DFT results

When FeRu6Ga5 [#65] is calculated with r²SCAN, the log moment slope with log volume is 1.69 and the hydrostatic bulk modulus is 227 GPa.